Simulation summary

RPBE ΔSCF on r²SCAN+rVV10 geometries run on 0.5 ML O(3-fold hollow)/Mo(110)-(2×1), surface Mo atom (bonded to O and 10 Mo, and to C of the adsorbate; 1.1 Å below the adsorbate-free surface's top heavy atom; one of 2 alike) beside reacted AlMe2Cl (split into CH3AlCl (on Mo and O) and CH3 (on Mo)), 0.89 nm⁻² coverage (remark: its lab check passed, but had no case like this; other products may be lower) finished: Mo 3d5/2 XPS peak position on a Fermi-referenced binding-energy scale calibrated with one measured line = 227.95 eV, binding energy offset of the molybdenum 3d5/2 photoemission peak from the substrate's own peak = 0.05 eV